Simulation summary

triclinic C14H6Mn2O6 [No. 2], at 6 GPa by LDA+U (remark: doubtful) -> CBM effective mass 5.25 mₑ
orthorhombic PtU [No. 63], ε_biax = +2.4% in the (001) plane by PBEsol (remark: doubtful: a label or description may not fit the structure that was computed) -> first-shell U bond distance (max.) 3.048 Å